crystal  symmetry  case  theory  result
Bi12RuO20  I23, No. 197  -  r²SCAN  energy separation to the next conduction band at the CBM 0.00 eV; smallest energy separation to the next band among states near the valence band maximum 0.00 eV; minimum eigenvalue of the hole effective-mass tensor 7.65 m_e; effective hole mass m_h* along the direction of largest mass 7.65 m_e; magnitude of the exchange splitting of the valence band edge 0.00 eV; splitting between the top two valence bands at the VBM 0.08 eV
ordered CdGeSb1.5P0.5  C2, No. 5  -  r²SCAN+rVV10  net spin moment 0.00 μB/atom
CoNiSi4  R-3m, No. 166  gap: HSE06  r²SCAN, with independent particles  film thickness required to reach an optical density of 3 at 193 nm 37 nm; thin-film refractive index (n) at λ = 193 nm 2.30; k_film(193 nm) 2.79
TiOF  P4/mmm  -  r²SCAN+rVV10  B_0 205 GPa
SnV6O12  P-1  -  r²SCAN+U  G 87 GPa; E-modulus 229 GPa
K2LiAlAs2  Ibam, No. 72  -  r²SCAN+rVV10  density 2.97 g/cm3; decomposition energy (negative if stable) -78 meV atom⁻¹; E_coh 3.02 eV per atom
Sr3Au4Sn4  Immm, No. 71  -  r²SCAN  net spin moment 0.00 μB/atom
ordered ZnSn0.5Si0.5Sb2  I-4, No. 82  -  r²SCAN  G 30 GPa; E-modulus 76 GPa